Simulation summary

Compound  Space group  Method  Result
ZrSn2O6  No. 162  DFT (r2SCAN)  arithmetic mean of the Voigt and Reuss shear moduli 101.8 GPa; isotropic Young's modulus in the Voigt–Reuss–Hill (VRH) scheme 261.4 GPa; single-crystal elastic constant C11 357.6 GPa; single-crystal elastic constant C12 161.5 GPa; single-crystal elastic constant C13 147.2 GPa
Ga2SiSe  No. 122  MACE-MPA-0+D3(BJ) (machine-learned potential)  arithmetic mean of the Voigt and Reuss shear moduli 24.21 GPa; isotropic Young's modulus in the Voigt–Reuss–Hill (VRH) scheme 64.30 GPa; single-crystal elastic constant C11 91.57 GPa; single-crystal elastic constant C12 51.44 GPa; single-crystal elastic constant C13 49.56 GPa; single-crystal elastic constant C33 77.97 GPa